DFT results

crystal & space group & theory & remark & electron effective mass [electron masses] & experiment \\
\hline
Fr2NaAlF6 & Fm-3m, cubic & GGA-PBEsol & - & 0.39 & - \\
Ca3HgF8 & Pm-3m, cubic & DFT-LDA & - & 0.62 & - \\
AgSiAs & R3m, rhombohedral & GGA-PBEsol & - & 0.17 & - \\
Fr2Rb2Cu3AgTe4 & Cm, monoclinic & HSEsol & - & 0.16 & - \\
ordered Pb2ZnS1.5Se1.5 & P3m1, trigonal & DFT-LDA & - & 0.55 & - \\
ScRhZn3Cd & R3m, rhombohedral & r²SCAN & - & 1.03 & - \\
LaAsS2 & Cm, monoclinic & GGA-PBEsol & - & 0.60 & - \\
BaMgTe2 & R3m & r²SCAN & doubtful & 0.60 & - \\
TeAsCl & P6_3mc, hexagonal & r²SCAN+rVV10 & - & 0.21 & - \\
KRb2Cu3P2 & R-3m, rhombohedral & GGA-PBEsol & - & 0.45 & - \\
Mg2GeO4 & P-3m1 & HLE17 & - & 0.46 & - \\
ordered AlP0.8As0.2 & I-4m2, tetragonal & GGA-PBEsol & doubtful & 0.32 & - \\
La3BiS3 & C2/m, monoclinic & r²SCAN+D3(BJ)-ATM & - & 0.48 & - \\
MgCd2F6 & P-31m, trigonal & GGA-PBEsol & - & 0.47 & - \\
ordered Mg0.2Zn0.8S0.2Se0.8 & R3m, rhombohedral & GGA-PBEsol & - & 0.12 & - \\
KAuCl2 & R-3m, rhombohedral & mTASK & - & 1.31 & - \\
KLi2PS4 & I-42m & AK13 & - & 1.01 & - \\
AcSBr & P4/nmm, tetragonal & r²SCAN+SOC & - & 0.64 & - \\
KHI2 & R-3m, rhombohedral & HSE & - & 0.42 & - \\
rock salt TlCl & Fm-3m, cubic & WC & - & 0.32 & TlCl (phase not stated): electron mass = 0.551 m_e (polaron mass, at 5 K or lower, cyclotron resonance) \\
Ba4PbO5 & I4 & r²SCAN & - & 0.71 & - \\
Sc5YN6 & P2/m & HSE & doubtful & 0.24 & - \\
Ga4CO4 & Cmc2_1, orthorhombic & r²SCAN+D4 & - & 0.28 & - \\
SrPb2SnTe4 & P4/mmm, tetragonal & optB88-vdW & - & 0.14 & - \\
Fr2Cs3HBr4 & Cm, monoclinic & r²SCAN+D4 & - & 0.60 & - \\
ordered Rb0.5Na0.5IO3 & Pm, monoclinic & r²SCAN & - & 0.49 & - \\
HfTeS4 & C2/m, monoclinic & r²SCAN+D3(BJ) & doubtful & 0.39 & - \\
CaAl2SnO6 & R3, rhombohedral & HLE16 & - & 0.50 & - \\
Mg3Se2Te & Imm2, orthorhombic & HLE16 & - & 0.28 & - \\
ZrSi2O6 & C2/m, monoclinic & GGA-PBEsol & doubtful & 1.94 & - \\
GaAlBAs3 & P3m1, trigonal & SOGGA11 & doubtful: the gap is so narrow that the bands may be inverted & 0.12 & - \\
ordered In0.5Ga0.5Se & P-1, triclinic & HSE & - & 0.27 & - \\